1. AlLi [No. 141], Ga incorporated on the Li sublattice, -0.75% biaxial strain in the (001) plane, 1/16 doping: DFT (PBEsol) substitution energy 0.65 eV
2. RuTiSr<sub>2</sub>O<sub>6</sub> [No. 123], H incorporated on the O sublattice (next to 2 Ru), 1 out of 24: MACE-MPA-0 (machine-learned potential) substitution energy 2.47 eV